Simulation summary

According to HSE, Sn on Sb's site in rhombohedral Sb2Te3 in R-3m (with the pure elements as reservoirs) (remark: an unsure finite-size correction; not checked against measurements) has a formation energy with Fermi level in mid gap of -0.47 eV, a most stable charge with Fermi level in mid gap of -1 e and a formation energy with Fermi level at valence band top (charge -1) of -0.25 eV.